Relaxed structures from a DFT study of these cases:
- bis(acetylacetonato)dioxomolybdenum adsorbed on Cu2O(100) with 5.6 bridging OH per nm² (a model of copper's native oxide)
- the reaction O-H* + MoO2(acac)2 → O-MoO2(acac)* + Hacac (MoO2(acac)2 = bis(acetylacetonato)dioxomolybdenum) on Cu2O(100) with 5.6 bridging OH per nm² (a model of copper's native oxide)
- the reaction O-H* + MoO2(acac)2 → O-MoO(OH)(acac)2* (MoO2(acac)2 = bis(acetylacetonato)dioxomolybdenum) on Cu2O(100) with 5.6 bridging OH per nm² (a model of copper's native oxide)

They can include metastable forms and reference structures, such as a clean host or a free molecule. Learned potentials proposed many of the starting structures, and made any amorphous part.

A slab (C10Cu64H30MoO46), relaxed in r2SCAN+rVV10 with the first 56 atoms held:
151
Lattice="11.9648 0 0 0 11.9648 0 0 0 32.5" pbc="T T F"
H 2.984 0.804 6.008
H 8.967 0.816 6.012
H 5.975 3.802 6.002
H 11.955 3.81 6.005
H 2.991 6.791 6.003
H 8.97 6.787 6
H -0.001 9.783 6.015
H 5.982 9.79 6.003
O 5.976 2.989 6.521
O 11.957 2.994 6.521
O 2.989 5.976 6.522
O 8.971 5.975 6.521
O 5.98 8.975 6.521
O 11.962 8.967 6.53
O 2.984 11.954 6.526
O 8.966 11.963 6.525
Cu 1.565 0.014 7.71
Cu 4.402 0.014 7.711
Cu 7.549 0.019 7.712
Cu 10.384 0.017 7.71
Cu 1.411 3.013 7.706
Cu 4.558 3.011 7.706
Cu 7.394 3.013 7.707
Cu 10.54 3.014 7.707
Cu 1.57 6.001 7.706
Cu 4.406 5.999 7.708
Cu 7.552 5.999 7.706
Cu 10.388 6.001 7.708
Cu 1.416 8.988 7.714
Cu 4.563 8.997 7.706
Cu 7.397 8.995 7.708
Cu 10.542 8.988 7.713
O 5.975 0.001 8.656
O 2.984 2.988 8.651
O 8.967 2.99 8.653
O 5.98 5.982 8.652
O 11.962 5.983 8.652
O 2.992 8.972 8.655
O 8.968 8.971 8.656
O 11.957 11.963 8.655
Cu 2.983 1.487 9.714
Cu 5.978 1.505 9.71
Cu 8.969 1.488 9.714
Cu 11.958 1.503 9.708
Cu 2.985 4.491 9.708
Cu 5.98 4.481 9.716
Cu 8.97 4.493 9.71
Cu 11.96 4.482 9.714
Cu 2.989 7.469 9.715
Cu 5.978 7.486 9.708
Cu 8.969 7.469 9.718
Cu 11.961 7.485 9.71
Cu 2.986 10.476 9.71
Cu 5.977 10.464 9.718
Cu 8.969 10.476 9.71
Cu 11.958 10.46 9.715
O 3.028 0.001 10.784
O 0.02 2.986 10.795
O 5.833 2.991 10.798
O 3.007 5.978 10.795
O 9.037 5.977 10.779
O 5.939 8.971 10.79
O 11.96 8.967 10.785
O 9.018 11.963 10.789
Cu 7.37 2.964 11.808
Cu 10.455 2.96 11.82
Cu 10.534 5.927 11.846
Cu 4.521 5.98 11.842
Cu 7.526 5.975 11.813
Cu 7.453 8.979 11.837
Cu 10.462 8.967 11.846
Cu 4.526 11.96 11.847
Cu 4.364 3.06 11.936
Cu 1.531 5.949 11.885
Cu 1.459 8.931 11.887
Cu 4.449 8.983 11.874
Cu 1.566 11.91 11.878
Cu 10.523 11.886 11.853
Cu 7.517 11.96 11.85
Cu 1.448 3.025 11.954
O 8.907 2.903 12.815
O 0.041 5.88 12.944
O 6.043 5.999 12.877
O 8.959 9.014 12.896
O 0.071 11.806 12.92
O 6.019 11.955 12.917
O 2.946 8.977 12.952
O 2.893 3.109 13.082
Cu 8.952 4.5 13.731
Cu 8.911 1.37 13.837
Cu 11.738 1.387 13.84
Cu 6.023 1.582 13.84
Cu 6.021 4.423 13.831
Cu 8.994 7.414 13.8
Cu 11.796 7.477 13.834
Cu 3.163 1.483 13.892
Cu 11.762 4.289 13.899
Cu 3.406 7.482 13.896
Cu 6.142 7.564 13.857
Cu 11.883 10.281 13.926
Cu 6.115 10.384 13.869
Cu 3.168 10.555 13.858
Cu 8.956 10.568 13.877
Cu 3.201 4.685 14.041
O 11.33 2.782 14.941
O 8.965 5.938 14.904
O 3.377 0.02 15.012
O 6.015 3.001 15.032
O 3.964 6.112 14.988
O 8.893 0 15.092
O 11.622 8.859 15.054
O 6.196 8.978 15.066
O 1.333 4.842 15.222
H 4.3 11.96 15.305
H 9.773 5.881 15.438
H 5.147 2.999 15.461
H 7.057 8.994 15.504
H 9.724 0.023 15.583
H 11.901 2.796 15.728
H 0.322 8.702 15.74
H 3.587 6.191 15.875
H 9.204 3.138 16.271
H 1.231 0.574 16.484
H 8.362 4.59 16.755
O 11.006 4.942 16.84
H 5.539 5.058 16.906
Mo 1.046 5.346 16.91
O 1.029 7.041 16.856
C 8.979 3.773 17.136
O 1.041 3.129 17.258
C 1.668 0.873 17.442
C 2.014 2.327 17.38
O 2.965 5.093 17.415
C 3.357 2.751 17.482
C 3.762 4.078 17.53
H 2.529 0.237 17.627
H 4.117 1.993 17.609
C 10.262 4.295 17.681
H 5.83 3.582 17.85
C 5.19 4.454 17.751
H 8.429 3.202 17.88
H 0.907 0.726 18.211
H 5.262 5.077 18.646
C 10.595 4.088 19.014
O 0.725 5.177 19.012
H 9.879 3.563 19.629
C 11.751 4.59 19.629
C 11.931 4.455 21.11
H 0.873 3.879 21.304
H 0.121 5.446 21.541
H 11.083 3.975 21.591

A slab (C10Cu64H30MoO46), relaxed in r2SCAN+rVV10 with the first 56 atoms held:
151
Lattice="11.9648 0 0 0 11.9648 0 0 0 32.5" pbc="T T F"
H 2.984 0.804 6.008
H 8.967 0.816 6.012
H 5.975 3.802 6.002
H 11.955 3.81 6.005
H 2.991 6.791 6.003
H 8.97 6.787 6
H -0.001 9.783 6.015
H 5.982 9.79 6.003
O 5.976 2.989 6.521
O 11.957 2.994 6.521
O 2.989 5.976 6.522
O 8.971 5.975 6.521
O 5.98 8.975 6.521
O 11.962 8.967 6.53
O 2.984 11.954 6.526
O 8.966 11.963 6.525
Cu 1.565 0.014 7.71
Cu 4.402 0.014 7.711
Cu 7.549 0.019 7.712
Cu 10.384 0.017 7.71
Cu 1.411 3.013 7.706
Cu 4.558 3.011 7.706
Cu 7.394 3.013 7.707
Cu 10.54 3.014 7.707
Cu 1.57 6.001 7.706
Cu 4.406 5.999 7.708
Cu 7.552 5.999 7.706
Cu 10.388 6.001 7.708
Cu 1.416 8.988 7.714
Cu 4.563 8.997 7.706
Cu 7.397 8.995 7.708
Cu 10.542 8.988 7.713
O 5.975 0.001 8.656
O 2.984 2.988 8.651
O 8.967 2.99 8.653
O 5.98 5.982 8.652
O 11.962 5.983 8.652
O 2.992 8.972 8.655
O 8.968 8.971 8.656
O 11.957 11.963 8.655
Cu 2.983 1.487 9.714
Cu 5.978 1.505 9.71
Cu 8.969 1.488 9.714
Cu 11.958 1.503 9.708
Cu 2.985 4.491 9.708
Cu 5.98 4.481 9.716
Cu 8.97 4.493 9.71
Cu 11.96 4.482 9.714
Cu 2.989 7.469 9.715
Cu 5.978 7.486 9.708
Cu 8.969 7.469 9.718
Cu 11.961 7.485 9.71
Cu 2.986 10.476 9.71
Cu 5.977 10.464 9.718
Cu 8.969 10.476 9.71
Cu 11.958 10.46 9.715
O 2.976 -0.001 10.792
O 5.982 2.991 10.788
O 11.92 2.99 10.787
O 2.981 5.978 10.789
O 9.016 5.978 10.798
O 6.033 8.969 10.786
O 11.954 8.968 10.791
O 8.94 11.962 10.792
Cu 1.462 2.983 11.836
Cu 4.472 2.977 11.836
Cu 4.485 5.99 11.843
Cu 1.498 9.027 11.835
Cu 4.54 9.024 11.847
Cu 1.478 0.024 11.863
Cu 10.43 -0.001 11.866
Cu 7.476 2.984 11.857
Cu 10.437 2.978 11.872
Cu 1.514 5.944 11.893
Cu 7.517 5.996 11.865
Cu 10.502 5.961 11.891
Cu 7.513 8.964 11.877
Cu 10.485 8.969 11.892
Cu 7.458 11.937 11.881
Cu 4.457 11.958 11.883
O 2.965 2.969 12.876
O 8.949 2.978 12.95
O 5.992 6.032 12.894
O 3.02 9.108 12.865
O 5.956 11.893 12.945
O 11.935 11.96 12.917
O 0.032 5.95 12.977
O 8.996 8.969 12.968
Cu 6.07 1.535 13.822
Cu 6.072 4.439 13.799
Cu 3.001 7.524 13.77
Cu 2.824 1.42 13.874
Cu 8.939 1.399 13.896
Cu 11.869 1.55 13.893
Cu 11.941 4.388 13.946
Cu 2.959 4.522 13.9
Cu 9.015 4.56 13.882
Cu 9.068 7.391 13.9
Cu 0.065 7.546 13.889
Cu 6.06 7.565 13.898
Cu 6.06 10.324 13.894
Cu 11.961 10.388 13.866
Cu 8.99 10.543 13.915
Cu 2.911 10.609 13.908
O 6.132 2.996 14.942
O 2.984 6.086 14.9
O 2.657 0.024 15.082
O 11.714 2.954 15.071
O 9.095 5.973 15.084
O 6.13 8.941 15.14
O 0.053 8.975 15.067
O 8.926 11.954 15.108
H 5.288 3.005 15.424
H 3.801 6.091 15.42
H 9.955 5.94 15.522
H 7.02 8.943 15.517
H 0.906 9.028 15.518
H 9.747 0.023 15.616
O 3.317 3.203 15.602
H 3.344 0.162 15.752
H 0.376 2.858 15.808
H 6.582 0.287 16.488
H 7.247 4.838 16.537
H 5.381 10.987 16.687
H 1.463 7.086 17.027
O 4.174 1.268 17.13
C 5.969 11.73 17.234
Mo 3.025 2.987 17.319
O 1.444 2.371 17.381
C 6.88 5.295 17.461
H 7.136 6.352 17.455
H 4.908 7.147 17.501
O 5.028 3.854 17.634
C 5.41 5.055 17.557
C 4.507 6.145 17.562
C 3.136 5.998 17.709
H 2.773 8.116 17.669
O 2.525 4.86 17.779
C 2.231 7.181 17.799
C 5.075 0.755 17.897
H 6.627 11.228 17.94
H 7.385 4.786 18.284
H 1.725 7.181 18.767
C 5.226 1.079 19.24
O 3.43 2.599 19.354
H 6.007 0.585 19.798
C 4.369 1.953 19.917
C 4.516 2.171 21.39
H 4.837 3.202 21.56
H 5.237 1.493 21.84
H 3.544 2.057 21.871

A slab (C10Cu64H30MoO46), relaxed in r2SCAN+rVV10 with the first 56 atoms held:
151
Lattice="11.9648 0 0 0 11.9648 0 0 0 32.5" pbc="T T F"
H 2.984 0.804 6.008
H 8.967 0.816 6.012
H 5.975 3.802 6.002
H 11.955 3.81 6.005
H 2.991 6.791 6.003
H 8.97 6.787 6
H -0.001 9.783 6.015
H 5.982 9.79 6.003
O 5.976 2.989 6.521
O 11.957 2.994 6.521
O 2.989 5.976 6.522
O 8.971 5.975 6.521
O 5.98 8.975 6.521
O 11.962 8.967 6.53
O 2.984 11.954 6.526
O 8.966 11.963 6.525
Cu 1.565 0.014 7.71
Cu 4.402 0.014 7.711
Cu 7.549 0.019 7.712
Cu 10.384 0.017 7.71
Cu 1.411 3.013 7.706
Cu 4.558 3.011 7.706
Cu 7.394 3.013 7.707
Cu 10.54 3.014 7.707
Cu 1.57 6.001 7.706
Cu 4.406 5.999 7.708
Cu 7.552 5.999 7.706
Cu 10.388 6.001 7.708
Cu 1.416 8.988 7.714
Cu 4.563 8.997 7.706
Cu 7.397 8.995 7.708
Cu 10.542 8.988 7.713
O 5.975 0.001 8.656
O 2.984 2.988 8.651
O 8.967 2.99 8.653
O 5.98 5.982 8.652
O 11.962 5.983 8.652
O 2.992 8.972 8.655
O 8.968 8.971 8.656
O 11.957 11.963 8.655
Cu 2.983 1.487 9.714
Cu 5.978 1.505 9.71
Cu 8.969 1.488 9.714
Cu 11.958 1.503 9.708
Cu 2.985 4.491 9.708
Cu 5.98 4.481 9.716
Cu 8.97 4.493 9.71
Cu 11.96 4.482 9.714
Cu 2.989 7.469 9.715
Cu 5.978 7.486 9.708
Cu 8.969 7.469 9.718
Cu 11.961 7.485 9.71
Cu 2.986 10.476 9.71
Cu 5.977 10.464 9.718
Cu 8.969 10.476 9.71
Cu 11.958 10.46 9.715
O 5.986 2.99 10.791
O 11.956 2.991 10.788
O 3.001 5.976 10.784
O 8.955 5.977 10.793
O 5.979 8.97 10.785
O 11.906 8.971 10.791
O 2.981 11.961 10.791
O 9.024 11.963 10.798
Cu 1.494 6.002 11.841
Cu 4.515 5.962 11.83
Cu 4.475 9.007 11.838
Cu 4.495 11.951 11.841
Cu 10.506 0.016 11.9
Cu 4.492 2.936 11.86
Cu 1.474 2.958 11.871
Cu 7.478 2.98 11.863
Cu 10.476 2.999 11.876
Cu 7.473 5.966 11.882
Cu 10.457 5.994 11.853
Cu 1.428 8.993 11.862
Cu 7.459 8.967 11.866
Cu 10.426 8.959 11.883
Cu 1.516 11.963 11.901
Cu 7.525 11.957 11.864
O 2.984 2.876 12.912
O 8.974 2.982 12.933
O -0.001 6.028 12.897
O 5.977 5.95 12.948
O 2.955 9.044 12.87
O 6.003 11.95 12.9
O 0.038 0.029 12.99
O 8.932 8.977 12.956
Cu 3.16 7.448 13.735
Cu 3.145 4.493 13.754
Cu 3.1 1.322 13.881
Cu 8.963 1.41 13.883
Cu 6.014 1.549 13.866
Cu 11.938 1.6 13.94
Cu 5.998 4.367 13.888
Cu 11.86 4.457 13.86
Cu 8.929 4.579 13.85
Cu 8.926 7.397 13.905
Cu 6.001 7.544 13.872
Cu 11.718 7.551 13.945
Cu 6.03 10.382 13.864
Cu 11.751 10.439 13.931
Cu 3.08 10.55 13.895
Cu 8.927 10.567 13.888
O 3.215 5.977 14.836
O 11.334 9.026 15.023
O 8.912 0.016 15.101
O 6.033 2.945 15.094
O 11.762 3.047 15.064
O 8.837 5.967 15.076
O 6.036 8.97 15.067
O 3.159 11.916 15.13
H 2.324 6.009 15.235
H 6.904 2.933 15.514
H 6.892 8.962 15.516
H 4.035 11.891 15.538
H 9.618 5.924 15.649
H 9.751 11.949 15.579
H 0.492 3.18 15.729
O 0.658 6.376 15.651
H 11.781 8.972 15.879
H 9.562 3.044 16.235
H 3.921 2.428 16.411
H 2.251 1.898 16.753
H 4.779 7.673 16.932
H 8.439 4.194 16.955
C 3.088 2.487 17.12
O 1.509 4.259 17.134
C 9.209 3.455 17.191
O 10.809 5.169 17.206
C 2.714 3.919 17.323
Mo 0.528 6.288 17.384
H 4.749 4.445 17.707
C 3.738 4.826 17.674
H 8.802 2.657 17.808
C 10.364 4.135 17.839
C 3.56 6.185 17.787
O 2.396 6.77 17.783
O 11.803 7.777 17.815
C 4.708 7.127 17.88
H 5.647 6.603 18.048
H 3.445 2.06 18.062
H 4.534 7.861 18.668
C 10.896 3.68 19.037
O 0.484 5.428 19.321
H 10.461 2.798 19.483
C 11.89 4.37 19.745
H 1.424 3.602 21.025
C 0.371 3.888 21.089
H 11.754 3.041 21.442
H 0.31 4.709 21.805

A slab (C10Cu64H30MoO46), relaxed in r2SCAN+rVV10 with the first 56 atoms held:
151
Lattice="11.9648 0 0 0 11.9648 0 0 0 32.5" pbc="T T F"
H 2.984 0.804 6.008
H 8.967 0.816 6.012
H 5.975 3.802 6.002
H 11.955 3.81 6.005
H 2.991 6.791 6.003
H 8.97 6.787 6
H -0.001 9.783 6.015
H 5.982 9.79 6.003
O 5.976 2.989 6.521
O 11.957 2.994 6.521
O 2.989 5.976 6.522
O 8.971 5.975 6.521
O 5.98 8.975 6.521
O 11.962 8.967 6.53
O 2.984 11.954 6.526
O 8.966 11.963 6.525
Cu 1.565 0.014 7.71
Cu 4.402 0.014 7.711
Cu 7.549 0.019 7.712
Cu 10.384 0.017 7.71
Cu 1.411 3.013 7.706
Cu 4.558 3.011 7.706
Cu 7.394 3.013 7.707
Cu 10.54 3.014 7.707
Cu 1.57 6.001 7.706
Cu 4.406 5.999 7.708
Cu 7.552 5.999 7.706
Cu 10.388 6.001 7.708
Cu 1.416 8.988 7.714
Cu 4.563 8.997 7.706
Cu 7.397 8.995 7.708
Cu 10.542 8.988 7.713
O 5.975 0.001 8.656
O 2.984 2.988 8.651
O 8.967 2.99 8.653
O 5.98 5.982 8.652
O 11.962 5.983 8.652
O 2.992 8.972 8.655
O 8.968 8.971 8.656
O 11.957 11.963 8.655
Cu 2.983 1.487 9.714
Cu 5.978 1.505 9.71
Cu 8.969 1.488 9.714
Cu 11.958 1.503 9.708
Cu 2.985 4.491 9.708
Cu 5.98 4.481 9.716
Cu 8.97 4.493 9.71
Cu 11.96 4.482 9.714
Cu 2.989 7.469 9.715
Cu 5.978 7.486 9.708
Cu 8.969 7.469 9.718
Cu 11.961 7.485 9.71
Cu 2.986 10.476 9.71
Cu 5.977 10.464 9.718
Cu 8.969 10.476 9.71
Cu 11.958 10.46 9.715
O 5.977 2.991 10.788
O 11.912 2.99 10.786
O 3.003 5.977 10.776
O 8.95 5.979 10.798
O 5.983 8.97 10.794
O 11.941 8.969 10.795
O 3.009 11.961 10.794
O 9.006 11.961 10.793
Cu 4.477 2.909 11.845
Cu 1.485 5.973 11.808
Cu 4.507 5.983 11.831
Cu 10.457 5.988 11.85
Cu 1.436 2.915 11.856
Cu 7.456 3.012 11.873
Cu 10.421 3.026 11.862
Cu 7.463 5.981 11.881
Cu 7.466 8.945 11.885
Cu 10.46 8.928 11.886
Cu 1.457 9.031 11.879
Cu 4.487 9.033 11.865
Cu 1.53 11.955 11.885
Cu 4.515 11.952 11.857
Cu 7.516 11.954 11.867
Cu 10.497 11.958 11.872
O 2.957 2.798 12.874
O 0.008 5.983 12.884
O 5.964 5.992 12.945
O 2.972 9.136 12.911
O 6.017 11.942 12.928
O 0.034 11.951 12.949
O 8.939 3.035 12.951
O 8.962 8.924 12.959
Cu 3.069 4.429 13.687
Cu 3.046 7.489 13.704
Cu 3.126 1.329 13.946
Cu 8.911 1.429 13.854
Cu 11.756 1.54 13.888
Cu 6.025 1.557 13.873
Cu 5.956 4.399 13.868
Cu 11.732 4.428 13.861
Cu 8.895 4.587 13.948
Cu 11.896 7.516 13.917
Cu 5.953 7.576 13.882
Cu 6.01 10.376 13.893
Cu 11.816 10.388 13.887
Cu 8.944 10.519 13.875
Cu 8.9 7.385 13.963
Cu 3.135 10.621 13.967
O 3.025 5.951 14.704
O 11.377 2.979 14.952
O 8.878 11.959 15.039
O 5.97 2.976 15.062
H 2.133 5.931 15.108
O 8.724 5.986 15.141
O 5.969 8.976 15.109
O 11.76 8.971 15.065
O 3.242 0.004 15.238
H 10.901 8.915 15.503
H 4.144 0.021 15.586
H 9.695 0.029 15.551
H 6.797 3.007 15.559
O 0.46 5.939 15.642
H 6.814 8.951 15.578
H 11.873 3.101 15.779
H 9.372 5.976 15.865
H 5.291 6.688 16.535
H 0.907 10.229 16.722
H 1.896 1.707 16.803
H 4.726 5.019 16.821
H 3.847 8.569 16.946
C 4.71 6.042 17.194
C 3.024 7.908 17.184
H 0.265 1.251 17.255
C 3.298 6.52 17.304
O 0.435 3.855 17.358
Mo 0.219 5.907 17.377
H 2.532 10.481 17.381
O 10.492 6.026 17.526
C 1.798 8.466 17.46
C 1.599 9.94 17.517
C 1.201 1.658 17.649
O 2.407 5.67 17.58
O 0.718 7.773 17.726
C 0.966 3.026 18.195
H 5.174 6.061 18.186
H 1.602 0.981 18.399
H 1.14 10.205 18.473
C 1.288 3.341 19.505
O 0.502 5.56 19.463
H 1.724 2.568 20.119
C 1.011 4.586 20.091
C 1.308 4.82 21.539
H 2.096 5.573 21.613
H 0.425 5.233 22.027
H 1.628 3.915 22.05

A slab (C10Cu64H30MoO46), relaxed in r2SCAN+rVV10 with the first 56 atoms held:
151
Lattice="11.9648 0 0 0 11.9648 0 0 0 32.5" pbc="T T F"
H 2.984 0.804 6.008
H 8.967 0.816 6.012
H 5.975 3.802 6.002
H 11.955 3.81 6.005
H 2.991 6.791 6.003
H 8.97 6.787 6
H -0.001 9.783 6.015
H 5.982 9.79 6.003
O 5.976 2.989 6.521
O 11.957 2.994 6.521
O 2.989 5.976 6.522
O 8.971 5.975 6.521
O 5.98 8.975 6.521
O 11.962 8.967 6.53
O 2.984 11.954 6.526
O 8.966 11.963 6.525
Cu 1.565 0.014 7.71
Cu 4.402 0.014 7.711
Cu 7.549 0.019 7.712
Cu 10.384 0.017 7.71
Cu 1.411 3.013 7.706
Cu 4.558 3.011 7.706
Cu 7.394 3.013 7.707
Cu 10.54 3.014 7.707
Cu 1.57 6.001 7.706
Cu 4.406 5.999 7.708
Cu 7.552 5.999 7.706
Cu 10.388 6.001 7.708
Cu 1.416 8.988 7.714
Cu 4.563 8.997 7.706
Cu 7.397 8.995 7.708
Cu 10.542 8.988 7.713
O 5.975 0.001 8.656
O 2.984 2.988 8.651
O 8.967 2.99 8.653
O 5.98 5.982 8.652
O 11.962 5.983 8.652
O 2.992 8.972 8.655
O 8.968 8.971 8.656
O 11.957 11.963 8.655
Cu 2.983 1.487 9.714
Cu 5.978 1.505 9.71
Cu 8.969 1.488 9.714
Cu 11.958 1.503 9.708
Cu 2.985 4.491 9.708
Cu 5.98 4.481 9.716
Cu 8.97 4.493 9.71
Cu 11.96 4.482 9.714
Cu 2.989 7.469 9.715
Cu 5.978 7.486 9.708
Cu 8.969 7.469 9.718
Cu 11.961 7.485 9.71
Cu 2.986 10.476 9.71
Cu 5.977 10.464 9.718
Cu 8.969 10.476 9.71
Cu 11.958 10.46 9.715
O 6.003 2.991 10.789
O 11.868 2.989 10.783
O 2.99 5.979 10.788
O 8.99 5.977 10.787
O 0.022 8.97 10.791
O 5.996 8.97 10.795
O 3.01 11.961 10.795
O 8.957 11.963 10.792
Cu 1.426 2.971 11.803
Cu 4.483 2.988 11.818
Cu 1.477 5.983 11.84
Cu 4.501 6.013 11.845
Cu 4.503 0.01 11.877
Cu 7.49 0.025 11.899
Cu 7.449 3.001 11.922
Cu 10.408 2.983 11.906
Cu 7.497 5.984 11.855
Cu 10.48 5.984 11.861
Cu 1.522 9.008 11.856
Cu 4.521 8.994 11.88
Cu 7.482 8.961 11.872
Cu 10.499 8.986 11.865
Cu 1.507 11.954 11.858
Cu 10.455 11.951 11.86
O 2.949 2.948 12.823
O 6.002 6.008 12.904
O 11.963 5.988 12.938
O 8.992 9.016 12.912
O 3.02 9.055 12.93
O -0.001 11.932 12.914
O 5.992 0.032 12.966
O 8.93 2.983 13.006
Cu 2.891 4.535 13.745
Cu 2.957 1.412 13.827
Cu 5.801 4.427 13.847
Cu 2.861 7.439 13.782
Cu 9.134 7.422 13.82
Cu 9.072 1.411 13.938
Cu 0.052 1.546 13.856
Cu 5.87 1.593 13.923
Cu 0.05 4.397 13.866
Cu 9.124 4.556 13.924
Cu 0.063 7.57 13.882
Cu 0.072 10.376 13.89
Cu 6.215 10.453 13.925
Cu 3.02 10.607 13.901
Cu 9.093 10.574 13.885
Cu 6.271 7.51 13.977
O 2.866 5.972 14.899
O 0.108 2.963 15.044
O 5.562 3.022 15.031
O 9.37 6.021 15.004
O 6.588 9.031 15.013
O 3.002 0.057 15.094
O 0.164 8.975 15.103
O 9.169 11.956 15.118
H 3.772 6.011 15.268
H 10.043 0.007 15.531
H 3.868 0.127 15.517
H 0.97 2.952 15.481
H 1.061 8.955 15.466
O 5.466 6.358 15.591
H 8.708 6.106 15.704
H 6.146 3.14 15.794
H 6.079 8.968 15.837
H 8.918 9.302 16.321
H 10.052 8.007 16.635
H 1.471 5.382 16.921
O 7.659 7.101 17.081
C 9.368 8.704 17.126
H 4.803 10.728 17.143
H 3.019 10.63 17.235
Mo 5.898 6.152 17.285
O 6.484 4.563 17.381
O 5.246 8.305 17.466
C 4.078 8.777 17.595
C 2.921 7.985 17.719
C 3.956 10.269 17.657
O 3.994 5.874 17.808
C 2.924 6.601 17.809
C 8.276 7.972 17.816
H 1.966 8.487 17.789
H 9.919 9.356 17.8
C 1.651 5.83 17.903
H 0.804 6.466 18.154
H 1.751 5.023 18.629
H 4.001 10.581 18.706
C 7.957 8.207 19.145
O 6.207 6.627 19.346
H 8.544 8.94 19.678
C 6.98 7.493 19.858
C 6.816 7.721 21.329
H 5.793 8.047 21.526
H 7.514 8.458 21.718
H 6.952 6.773 21.853

A slab (Cu64H16O40), relaxed in r2SCAN+rVV10 with the first 56 atoms held:
120
Lattice="11.9648 0 0 0 11.9648 0 0 0 32.5" pbc="T T F"
H 2.984 0.804 6.008
H 8.967 0.816 6.012
H 5.975 3.802 6.002
H 11.955 3.81 6.005
H 2.991 6.791 6.003
H 8.97 6.787 6
H -0.001 9.783 6.015
H 5.982 9.79 6.003
O 5.976 2.989 6.521
O 11.957 2.994 6.521
O 2.989 5.976 6.522
O 8.971 5.975 6.521
O 5.98 8.975 6.521
O 11.962 8.967 6.53
O 2.984 11.954 6.526
O 8.966 11.963 6.525
Cu 1.565 0.014 7.71
Cu 4.402 0.014 7.711
Cu 7.549 0.019 7.712
Cu 10.384 0.017 7.71
Cu 1.411 3.013 7.706
Cu 4.558 3.011 7.706
Cu 7.394 3.013 7.707
Cu 10.54 3.014 7.707
Cu 1.57 6.001 7.706
Cu 4.406 5.999 7.708
Cu 7.552 5.999 7.706
Cu 10.388 6.001 7.708
Cu 1.416 8.988 7.714
Cu 4.563 8.997 7.706
Cu 7.397 8.995 7.708
Cu 10.542 8.988 7.713
O 5.975 0.001 8.656
O 2.984 2.988 8.651
O 8.967 2.99 8.653
O 5.98 5.982 8.652
O 11.962 5.983 8.652
O 2.992 8.972 8.655
O 8.968 8.971 8.656
O 11.957 11.963 8.655
Cu 2.983 1.487 9.714
Cu 5.978 1.505 9.71
Cu 8.969 1.488 9.714
Cu 11.958 1.503 9.708
Cu 2.985 4.491 9.708
Cu 5.98 4.481 9.716
Cu 8.97 4.493 9.71
Cu 11.96 4.482 9.714
Cu 2.989 7.469 9.715
Cu 5.978 7.486 9.708
Cu 8.969 7.469 9.718
Cu 11.961 7.485 9.71
Cu 2.986 10.476 9.71
Cu 5.977 10.464 9.718
Cu 8.969 10.476 9.71
Cu 11.958 10.46 9.715
O 5.986 2.991 10.791
O 11.945 2.99 10.789
O 2.989 5.976 10.791
O 8.958 5.977 10.792
O 0.006 8.97 10.792
O 5.974 8.971 10.79
O 2.994 11.961 10.792
O 8.979 11.963 10.788
Cu 7.492 0.003 11.865
Cu 1.481 2.973 11.853
Cu 4.492 2.988 11.862
Cu 7.471 2.993 11.874
Cu 10.459 2.989 11.872
Cu 1.488 5.975 11.852
Cu 4.472 5.978 11.878
Cu 7.471 5.982 11.873
Cu 10.448 5.976 11.868
Cu 1.5 8.97 11.862
Cu 4.493 8.962 11.878
Cu 7.471 8.969 11.858
Cu 10.479 8.971 11.863
Cu 1.508 11.956 11.872
Cu 4.494 11.959 11.855
Cu 10.469 11.961 11.864
O 5.992 0.006 12.922
O 2.984 2.965 12.915
O 8.965 2.992 12.943
O 5.972 5.993 12.938
O 11.954 5.98 12.921
O 2.993 8.957 12.939
O 8.976 8.972 12.915
O 0.005 11.959 12.928
Cu 3.04 1.401 13.878
Cu 8.979 1.417 13.883
Cu 0.01 1.572 13.866
Cu 5.971 1.571 13.88
Cu 0.041 4.405 13.869
Cu 5.984 4.42 13.88
Cu 2.93 4.539 13.86
Cu 8.975 4.567 13.883
Cu 2.937 7.377 13.876
Cu 8.998 7.408 13.872
Cu 0.029 7.552 13.873
Cu 5.988 7.565 13.885
Cu 0.019 10.383 13.87
Cu 6.005 10.402 13.872
Cu 3.017 10.538 13.871
Cu 8.986 10.538 13.871
O 6.027 2.995 15.05
O 0.025 2.988 15.057
O 2.898 5.95 15.057
O 8.96 5.994 15.055
O 0.02 8.968 15.064
O 5.957 8.991 15.058
O 3.022 11.951 15.068
O 8.936 11.954 15.053
H 0.855 2.955 15.55
H 2.048 5.948 15.515
H 5.249 3.017 15.619
H 9.76 5.984 15.595
H 0.848 8.99 15.56
H 6.753 8.986 15.603
H 3.85 11.92 15.564
H 9.723 11.958 15.61
